DFT results

When a C atom (bonded to 3 H and C; one of 5 alike) of gaseous pentaethoxotantalum (Ta(OEt)5) (free gas-phase molecule) is calculated with HSE06 ΔSCF on r2SCAN+rVV10 geometries (remark: its lab check passed, but lacked some of these elements), the C 1s CEBE (vs. vacuum, calibrated to one measured line) is 290.36 eV and the XPS chemical shift of C 1s vs. C bonded to 4 H in CH₄(g) is -0.48 eV.
When a C atom (bonded to 3 H and Al; one of 2 alike) of intact adsorbed AlMe2Cl on bare a-Al₂O₃ (0.90 nm⁻² coverage) is calculated with r2SCAN ΔSCF on r2SCAN+rVV10 geometries (remark: its lab check passed, but had no case like this; one small patch, and a learned potential made the glass; at best metastable, as a reacted form is lower), the E_B(C 1s) (adsorbate-free surface E_vac = 0, calibrated to one experimental line) is 288.86 eV.
When a C atom (in a molecule with no bond to the surface; bonded to N and 3 C; one of 2 alike) of intact adsorbed SiH2(NHtBu)2 on α-cristobalite SiO₂ (101) with silanol number α_OH = 4.9 nm⁻² (single silanols) (0.61 nm⁻² coverage) is calculated with HSE06 ΔSCF on r2SCAN+rVV10 geometries (remark: its lab check passed, but had no case like this), the E_B(C 1s) (adsorbate-free surface E_vac = 0, calibrated to one experimental line) is 291.85 eV.
When a C atom (bonded to H, 2 C and Co; one of 2 alike) of intact adsorbed CoCp(CO)2 on bare NiSi(010), in the setting Pnma, whose b is the shortest axis (coverage 0.89 per nm²) is calculated with PBEsol ΔSCF on r2SCAN+rVV10 geometries (remark: its lab check passed, but had no case like this; the thin slab distorts; the surface is metastable, as it has a lower form; partly dissociated, with a bond stretched by over 18%; a bond of the surface opens), the E_B(C 1s) (E_F = 0, calibrated to one experimental line) is 284.18 eV.
When a C atom (bonded to H and 2 C, and to Ta of the surface) of intact adsorbed acetylacetone (enol) on clean, distorted cubic TaN(100) surface (0.65 nm⁻² coverage) is calculated with RPBE ΔSCF on r2SCAN+rVV10 geometries (remark: its lab check passed, but had no case like this; the thin slab distorts; the surface is metastable, as it has a lower form; the slab is probably too thin, so it may be 0.4 eV off; at best metastable, as a reacted form is lower), the E_B(C 1s) (E_F = 0, calibrated to one experimental line) is 284.69 eV.
When a C atom (bonded to 3 H and C; one of 2 alike) of intact adsorbed acetone on uncovered (111) face of iridium (0.98 nm⁻² coverage) is calculated with RPBE ΔSCF on r2SCAN+rVV10 geometries, the E_B(C 1s) (E_F = 0, calibrated to one experimental line) is 284.69 eV.
When a C atom (bonded to 3 H and C; 4.5 Å above the adsorbate-free surface's top heavy atom) of intact adsorbed acetylacetone (enol) on Ru(0001)-p(2×2)-O (θ = 1/4, hcp sites) (0.99 nm⁻² coverage) is calculated with PBEsol ΔSCF on r2SCAN+rVV10 geometries (remark: its lab check passed, but had no case like this; the hole is probably overscreened in this small cell; a charge-transfer final state, so the main line may lie higher), the E_B(C 1s) (E_F = 0, calibrated to one experimental line) is 285.88 eV.
We ran r2SCAN ΔSCF on r2SCAN+rVV10 geometries on a C atom (in C6H17HfN2O; bonded to 3 H and N; one of 2 alike) of the adsorbed product of the step O-Hf(NEtMe)3* + H2O → O-Hf(NEtMe)2(OH)* + HNEtMe (earlier: Hf(NEtMe)4 binds at O-H and loses NEtMe as HNEtMe) on hydroxylated monoclinic HfO2(001), with 7.6 bridging OH per nm² (coverage 0.95 per nm²) (remark: its lab check passed, but had no case like this; the product may have lower forms) and found that its E_B(C 1s) (adsorbate-free surface E_vac = 0, calibrated to one experimental line) is 290.28 eV.